tetragonal Fe6Co2N (I4/mmm) by MACE-MPA-0 (machine-learned potential) => bulk modulus 235 GPa
cubic MgYPdAu (F-43m) by PBEsol => bulk modulus 97 GPa
orthorhombic Ca2CdAsSb (Cmc21) by PET-OMAD-S (machine-learned potential) => bulk modulus 41 GPa
MoCoNi2 (I4/mmm) by PBEsol => bulk modulus 270 GPa
monoclinic Sr2YAgSe4 (P2/m) by PET-OMAD-S (machine-learned potential) => bulk modulus 53 GPa
hexagonal KInO2 (P63/mmc) by MACE-MPA-0+D3(BJ) (machine-learned potential) => bulk modulus 86 GPa
Cu2InGaS4 (I-42m) by PET-OMat-S (machine-learned potential) => bulk modulus 70 GPa
monoclinic ordered Hf0.5Ti2.5Rh4In (P2/m) by PET-OMAD-S (machine-learned potential) => bulk modulus 184 GPa
orthorhombic Ti2Rh5Si (Pbam) by HSE06 => bulk modulus 256 GPa
monoclinic ordered YTa0.5Nb0.5N2O (C2) by PBEsol => bulk modulus 211 GPa
monoclinic NbP4 (C2/c) by PET-OMAD-S (machine-learned potential) => bulk modulus 124 GPa
cubic V4Mn3Mo (Im-3m) by PET-OMat-S (machine-learned potential) => bulk modulus 216 GPa
hexagonal Fe6SiGe2 (P-62m) by SevenNet-0 (machine-learned potential) => bulk modulus 141 GPa
tetragonal Mg3AgIn12 (P4/mmm) by PBEsol => bulk modulus 48 GPa
orthorhombic Hf2ZrTi3Sn3 (Amm2) by MACE-MPA-0 (machine-learned potential) => bulk modulus 118 GPa
monoclinic Bi2Te2O (C2/m) by rev-vdW-DF2 => bulk modulus 35 GPa
tetragonal Hf8Al (I4/mmm) by PBEsol => bulk modulus 112 GPa
monoclinic Fe5Ir6Ga (C2/m) by PET-OMat-S (machine-learned potential) (remark: not the ground state) => bulk modulus 326 GPa
rhombohedral Ga4BP4Sb (R3m) by PBEsol => bulk modulus 82 GPa
monoclinic Pb4SnSTe4 (Cm) by PBEsol => bulk modulus 47 GPa
MgSbSe2Br (C2/m) by SevenNet-0 (machine-learned potential) => bulk modulus 17 GPa
Sr2CoPtO6 (I4/m) by MACE-MPA-0 (machine-learned potential) (remark: doubtful: it relaxed to a cell whose proportions differ from the given one's by over 8%) => bulk modulus 111 GPa
rhombohedral Ta6NbCo6 (R-3m) by MACE-MPA-0 (machine-learned potential) => bulk modulus 231 GPa
monoclinic ordered Cu2Si0.5Ge0.5Se3 (Cm) by MACE-MPA-0 (machine-learned potential) => bulk modulus 55 GPa
monoclinic CoCu5Al4 (C2/m) by EAM (force field) => bulk modulus 91 GPa
tetragonal CeAu4ZnGa (I-4m2) by PBEsol => bulk modulus 124 GPa
Co4Al5Si (C2/m) by PET-OMat-S (machine-learned potential) => bulk modulus 145 GPa
chalcopyrite CdSiAs2 by PBEsol => bulk modulus 67 GPa
rhombohedral Lu6IrO12 (R-3) by HSE06 => bulk modulus 161 GPa
triclinic ordered PdNiSn0.5Ge0.5 (P-1) by MACE-MPA-0 (machine-learned potential) => bulk modulus 135 GPa
rhombohedral Ti8PbSi3N4 (R-3m) by MACE-MPA-0 (machine-learned potential) => bulk modulus 169 GPa
rhombohedral Zr2VCu3 (R-3m) by r2SCAN => bulk modulus 115 GPa